Formula, Space group, Functional, Mean P–neighbor distance (4 nearest neighbors) [Å]
ordered Ga1.5Al0.5NP, Cm, PBEsol, 2.288